DFT results

transition-state theory with Eckart tunneling on ωB97M-V//ωB97X-D3(BJ) gives the gas-phase ligand exchange Ti(N(CH3)2)2Cl2 + SiH3N(CH3)2 → Ti(N(CH3)2)3Cl + SiH3Cl (remark: not checked against measurements) a log₁₀ reaction probability per collision (100 °C, high-pressure limit) of -15.9, a log₁₀ reaction probability per collision (200 °C, high-pressure limit) of -14.2, a log₁₀ reaction probability per collision (300 °C, high-pressure limit) of -13.1 and a log₁₀ reaction probability per collision (400 °C, high-pressure limit) of -12.3.
transition-state theory with Eckart tunneling on ωB97M-V//ωB97X-D3(BJ) gives the gas-phase protolysis WCl5 + CH3CH2OH → W(CH3CH2O)Cl4 + HCl (remark: this method missed its lab check on rates; overstated, as the saddle lies below the reactants; strong spin-orbit coupling is left out) a log₁₀ reaction probability per collision (100 °C, high-pressure limit) of -3.2, a log₁₀ reaction probability per collision (200 °C, high-pressure limit) of -3.7, a log₁₀ reaction probability per collision (300 °C, high-pressure limit) of -3.9 and a log₁₀ reaction probability per collision (400 °C, high-pressure limit) of -4.1.
transition-state theory with Eckart tunneling on ωB97M-V//ωB97X-D3(BJ) predicts that In(CH₃)I₂ + HI → InI₃ + CH₄ (gas-phase protonolysis) (remark: this method missed its lab check on rates) has a log₁₀ reaction probability per collision (100 °C, high-pressure limit) of -11.8, a log₁₀ reaction probability per collision (200 °C, high-pressure limit) of -10.3, a log₁₀ reaction probability per collision (300 °C, high-pressure limit) of -9.3 and a log₁₀ reaction probability per collision (400 °C, high-pressure limit) of -8.5.
transition-state theory with Eckart tunneling on ωB97M-V//ωB97X-D3(BJ) predicts that RuCl₄ + H₂O₂ → Ru(OOH)Cl₃ + HCl (gas-phase protonolysis) (remark: this method missed its lab check on rates; a ground state's spin is unsure; spin-contaminated; part of the path wasn't followed, so the barrier may be higher) has a log₁₀ reaction probability per collision (100 °C, high-pressure limit) of -8.1, a log₁₀ reaction probability per collision (200 °C, high-pressure limit) of -7.5, a log₁₀ reaction probability per collision (300 °C, high-pressure limit) of -7.0 and a log₁₀ reaction probability per collision (400 °C, high-pressure limit) of -6.6.
transition-state theory with Eckart tunneling on ωB97M-V//ωB97X-D3(BJ) predicts that the gas-phase ligand exchange WH2Cp2 + SiH3N(CH3)2 → WH(N(CH3)2)Cp2 + SiH4 (remark: not checked against measurements; part of the path wasn't followed, so the barrier may be higher) has a log₁₀ reaction probability per collision (100 °C, high-pressure limit) of -40.8, a log₁₀ reaction probability per collision (200 °C, high-pressure limit) of -33.6, a log₁₀ reaction probability per collision (300 °C, high-pressure limit) of -28.9 and a log₁₀ reaction probability per collision (400 °C, high-pressure limit) of -25.6.
transition-state theory with Eckart tunneling on ωB97M-V//ωB97X-D3(BJ) gives the gas-phase protolysis Ni(EtCp)2 + HI → Ni(EtCp)I + EtCpH (EtCpH: 1-ethylcyclopentadiene) (remark: this method missed its lab check on rates) a log₁₀ reaction probability per collision (100 °C, high-pressure limit) of -12.3, a log₁₀ reaction probability per collision (200 °C, high-pressure limit) of -10.7, a log₁₀ reaction probability per collision (300 °C, high-pressure limit) of -9.7 and a log₁₀ reaction probability per collision (400 °C, high-pressure limit) of -8.9.
transition-state theory with Eckart tunneling on ωB97M-V//ωB97X-D3(BJ) predicts that IrF₆ + PH₃ → Ir(PH₂)F₅ + HF (gas-phase protonolysis) (remark: this method missed its lab check on rates; needs a change of spin, so may be far slower; a path in another spin may be far faster; strong spin-orbit coupling is left out) has a decadic logarithm of the per-collision reaction probability at 100 °C, quartet pathway, high-pressure limit of -3.0, a decadic logarithm of the per-collision reaction probability at 200 °C, quartet pathway, high-pressure limit of -2.6, a decadic logarithm of the per-collision reaction probability at 300 °C, quartet pathway, high-pressure limit of -2.4 and a decadic logarithm of the per-collision reaction probability at 400 °C, quartet pathway, high-pressure limit of -2.2.
transition-state theory with Eckart tunneling on ωB97M-V//ωB97X-D3(BJ) gives the gas-phase insertion reaction of GeH₂ with RhCl₃ giving Rh(GeH₂Cl)Cl₂ (remark: this method missed its lab check on rates; in ωB97M-V at 300 °C it's limited by collisions, so only an upper bound; a ground state's spin is unsure; needs a change of spin, so may be far slower; overstated, as the saddle lies below the reactants; may be far slower at low pressure) a log10 P_rxn (per collision, singlet channel, T = 100 °C, high-pressure limit) of 0.0, a log10 P_rxn (per collision, singlet channel, T = 200 °C, high-pressure limit) of 0.0, a log10 P_rxn (per collision, singlet channel, T = 300 °C, high-pressure limit) of 0.0 and a log10 P_rxn (per collision, singlet channel, T = 400 °C, high-pressure limit) of 0.0.
transition-state theory with Eckart tunneling on ωB97M-V//ωB97X-D3(BJ) predicts that SiF₄ + HBr → SiBrF₃ + HF (gas-phase protonolysis) (remark: this method missed its lab check on rates) has a log₁₀ reaction probability per collision (100 °C, high-pressure limit) of -25.5, a log₁₀ reaction probability per collision (200 °C, high-pressure limit) of -20.8, a log₁₀ reaction probability per collision (300 °C, high-pressure limit) of -17.7 and a log₁₀ reaction probability per collision (400 °C, high-pressure limit) of -15.4.
transition-state theory with Eckart tunneling on ωB97M-V//ωB97X-D3(BJ) gives the gas-phase oxidative addition of CH₃OH to Rh(Me-amd)(CO)₂ to give RhH(Me-amd)(CH₃O)(CO)₂ (Me-amd: N,N'-dimethylacetamidinate) (remark: this method missed its lab check on rates; may be far slower at low pressure) a log₁₀ reaction probability per collision (100 °C, high-pressure limit) of -29.8, a log₁₀ reaction probability per collision (200 °C, high-pressure limit) of -24.7, a log₁₀ reaction probability per collision (300 °C, high-pressure limit) of -21.4 and a log₁₀ reaction probability per collision (400 °C, high-pressure limit) of -19.0.
transition-state theory with Eckart tunneling on ωB97M-V//ωB97X-D3(BJ) gives the gas-phase oxidative addition Rh(EtCp) + H2O → RhH(EtCp)(OH) (remark: this method missed its lab check on rates; needs a change of spin, so may be far slower; another path, which needs no crossing of spins, may set the rate; may be far slower at low pressure) a log10 P_rxn (per collision, singlet channel, T = 100 °C, high-pressure limit) of -9.7, a log10 P_rxn (per collision, singlet channel, T = 200 °C, high-pressure limit) of -8.8, a log10 P_rxn (per collision, singlet channel, T = 300 °C, high-pressure limit) of -8.2 and a log10 P_rxn (per collision, singlet channel, T = 400 °C, high-pressure limit) of -7.7.
transition-state theory with Eckart tunneling on ωB97M-V//ωB97X-D3(BJ) predicts that the bimolecular gas-phase exchange SnH₃(CH₃) + BH₃ → SnH₄ + BH₂CH₃ (remark: not checked against measurements) has a log₁₀ reaction probability per collision (100 °C, high-pressure limit) of -9.6, a log₁₀ reaction probability per collision (200 °C, high-pressure limit) of -8.4, a log₁₀ reaction probability per collision (300 °C, high-pressure limit) of -7.6 and a log₁₀ reaction probability per collision (400 °C, high-pressure limit) of -7.1.
transition-state theory with Eckart tunneling on ωB97M-V//ωB97X-D3(BJ) predicts that the protonolysis reaction HfF₄ + CH₃CH(CH₃)OH → Hf(CH₃CH(CH₃)O)F₃ + HF in the gas phase (remark: this method missed its lab check on rates; overstated, as the saddle lies below the reactants) has a log₁₀ reaction probability per collision (100 °C, high-pressure limit) of -4.2, a log₁₀ reaction probability per collision (200 °C, high-pressure limit) of -4.3, a log₁₀ reaction probability per collision (300 °C, high-pressure limit) of -4.5 and a log₁₀ reaction probability per collision (400 °C, high-pressure limit) of -4.7.
transition-state theory with Eckart tunneling on ωB97M-V//ωB97X-D3(BJ) predicts that the gas-phase reaction MoH2Cp2 + Si(OCH3)(OSiH3)3 → MoH(CH3O)Cp2 + SiH(OSiH3)3 (second reactant: a molecular model of a methoxy group; surface modeled: silica) (remark: not checked against measurements) has a log₁₀ reaction probability per collision (100 °C, high-pressure limit) of -33.5, a log₁₀ reaction probability per collision (200 °C, high-pressure limit) of -28.1, a log₁₀ reaction probability per collision (300 °C, high-pressure limit) of -24.6 and a log₁₀ reaction probability per collision (400 °C, high-pressure limit) of -22.1.
transition-state theory with Eckart tunneling on ωB97M-V//ωB97X-D3(BJ) predicts that the gas-phase protolysis MnCp2 + CH3CH2OH → Mn(CH3CH2O)Cp + CpH (remark: this method missed its lab check on rates; a ground state's spin is unsure) has a log₁₀ reaction probability per collision (100 °C, high-pressure limit) of -9.7, a log₁₀ reaction probability per collision (200 °C, high-pressure limit) of -8.8, a log₁₀ reaction probability per collision (300 °C, high-pressure limit) of -8.2 and a log₁₀ reaction probability per collision (400 °C, high-pressure limit) of -7.8.
transition-state theory with Eckart tunneling on ωB97M-V//ωB97X-D3(BJ) gives the gas-phase abstraction Pt(MeCp)(CH3)3 + O → Pt(cyclo[C(CH2)CHCHCHCH])(CH3)3 + OH (remark: not checked against measurements) a log₁₀ reaction probability per collision (100 °C, high-pressure limit) of -5.0, a log₁₀ reaction probability per collision (200 °C, high-pressure limit) of -4.7, a log₁₀ reaction probability per collision (300 °C, high-pressure limit) of -4.4 and a log₁₀ reaction probability per collision (400 °C, high-pressure limit) of -4.2.
transition-state theory with Eckart tunneling on ωB97M-V//ωB97X-D3(BJ) predicts that the gas-phase silylation Mo((CH3)3CN)2Cl2 + SiH4 → Mo((CH3)3CN)2(SiH3)Cl + HCl (remark: not checked against measurements) has a log₁₀ reaction probability per collision (100 °C, high-pressure limit) of -23.3, a log₁₀ reaction probability per collision (200 °C, high-pressure limit) of -19.3, a log₁₀ reaction probability per collision (300 °C, high-pressure limit) of -16.6 and a log₁₀ reaction probability per collision (400 °C, high-pressure limit) of -14.7.
transition-state theory with Eckart tunneling on ωB97M-V//ωB97X-D3(BJ) gives the bimolecular gas-phase exchange InH(CH₃)₂ + SiH₄ → InH₂(CH₃) + SiH₃CH₃ (remark: not checked against measurements) a log₁₀ reaction probability per collision (100 °C, high-pressure limit) of -22.3, a log₁₀ reaction probability per collision (200 °C, high-pressure limit) of -18.5, a log₁₀ reaction probability per collision (300 °C, high-pressure limit) of -16.0 and a log₁₀ reaction probability per collision (400 °C, high-pressure limit) of -14.2.
transition-state theory with Eckart tunneling on ωB97M-V//ωB97X-D3(BJ) predicts that Ta(CH₃)₃Cl₂ + HI → Ta(CH₃)₂Cl₂I + CH₄ (gas-phase protonolysis) (remark: this method missed its lab check on rates) has a log₁₀ reaction probability per collision (100 °C, high-pressure limit) of -9.8, a log₁₀ reaction probability per collision (200 °C, high-pressure limit) of -8.6, a log₁₀ reaction probability per collision (300 °C, high-pressure limit) of -7.8 and a log₁₀ reaction probability per collision (400 °C, high-pressure limit) of -7.2.
transition-state theory with Eckart tunneling on ωB97M-V//ωB97X-D3(BJ) predicts that the gas-phase protolysis MgCp2 + N2H4 → Mg(NH2NH)Cp + CpH (remark: this method missed its lab check on rates) has a log₁₀ reaction probability per collision (100 °C, high-pressure limit) of -14.4, a log₁₀ reaction probability per collision (200 °C, high-pressure limit) of -12.2, a log₁₀ reaction probability per collision (300 °C, high-pressure limit) of -10.8 and a log₁₀ reaction probability per collision (400 °C, high-pressure limit) of -9.8.
transition-state theory with Eckart tunneling on ωB97M-V//ωB97X-D3(BJ) gives SnCl₄ + HBr → SnBrCl₃ + HCl (gas-phase protonolysis) (remark: this method missed its lab check on rates) a log₁₀ reaction probability per collision (100 °C, high-pressure limit) of -13.9, a log₁₀ reaction probability per collision (200 °C, high-pressure limit) of -11.7, a log₁₀ reaction probability per collision (300 °C, high-pressure limit) of -10.2 and a log₁₀ reaction probability per collision (400 °C, high-pressure limit) of -9.2.
transition-state theory with Eckart tunneling on ωB97M-V//ωB97X-D3(BJ) gives the gas-phase protolysis SiHI2OH + H2O → SiI2(OH)2 + H2 (remark: this method missed its lab check on rates) a log₁₀ reaction probability per collision (100 °C, high-pressure limit) of -22.3, a log₁₀ reaction probability per collision (200 °C, high-pressure limit) of -18.8, a log₁₀ reaction probability per collision (300 °C, high-pressure limit) of -16.4 and a log₁₀ reaction probability per collision (400 °C, high-pressure limit) of -14.7.
transition-state theory with Eckart tunneling on ωB97M-V//ωB97X-D3(BJ) gives the bimolecular gas-phase exchange RuOF₄ + AlI₃ → RuOF₃I + AlFI₂ (remark: not checked against measurements; in ωB97M-V at 300 °C it's limited by collisions, so only an upper bound; overstated, as the saddle lies below the reactants) a log₁₀ reaction probability per collision (100 °C, high-pressure limit) of 0.0, a log₁₀ reaction probability per collision (200 °C, high-pressure limit) of 0.0, a log₁₀ reaction probability per collision (300 °C, high-pressure limit) of 0.0 and a log₁₀ reaction probability per collision (400 °C, high-pressure limit) of 0.0.
transition-state theory with Eckart tunneling on ωB97M-V//ωB97X-D3(BJ) gives the gas-phase protolysis In(CH3O)2(CH3) + CH3OH → In(CH3O)3 + CH4 (remark: this method missed its lab check on rates) a log₁₀ reaction probability per collision (100 °C, high-pressure limit) of -15.1, a log₁₀ reaction probability per collision (200 °C, high-pressure limit) of -13.1, a log₁₀ reaction probability per collision (300 °C, high-pressure limit) of -11.8 and a log₁₀ reaction probability per collision (400 °C, high-pressure limit) of -10.8.